DFT results

Within LAK on r2SCAN geometries, an In atom (bonded to 5 O; 3.65 Å from the defect) at an O vacancy holding two H (charge 0; as two H on metals; the missing O was bonded to 2 Ga and 2 Zn; nearest metals Ga at 1.8 Å, Zn at 2.1 Å, Ga at 2.7 Å, Zn at 2.7 Å and Zn at 3.6 Å) in amorphous InGaZnO₄ with a low mass density of 5.24 g cm⁻³ (remark: such values missed their lab check, which had only other elements; a learned potential made the glass; includes a lasting rearrangement of the glass) is found to have a ¹¹⁵In quadrupolar coupling constant C_Q of 171 MHz.
Within HSE06 on r2SCAN geometries, an In atom (bonded to 6 O at 2.10 to 2.50 Å) in amorphous oxide with a metal composition of In:Ga:Zn = 2:1:1 (pristine structure from quench run 7) (remark: such values missed their lab check, which had only other elements; a learned potential made the glass) is found to have a ¹¹⁵In quadrupolar coupling constant C_Q of 268 MHz.